Simulation summary

Crystal, Space group, Case, Theory, Remark, Result
L10 NiFe, P4/mmm, "(110) surface, 5.2 Å film", DFT (PBEsol), -, net moment 1.72 μB/atom
EuGaAl2As, P3m1, "(11-20) surface, 8.5 Å film", DFT (PBEsol), doubtful, density of states within about 0.2 eV of the Fermi level 0.513 states/eV per atom; spin polarisation near the Fermi level 75.39 %